DFT results

Al5Ni4Ta in P4/mmm / r2SCAN meta-GGA / first-neighbor distance r(Ni–Al): 2.47 Å / Ta–Ta nearest-neighbor distance: 2.86 Å
Co3MgP2 in C2/m / r2SCAN meta-GGA / first-neighbor distance r(Co–P): 2.12 Å / first-neighbor distance r(Mg–P): 2.70 Å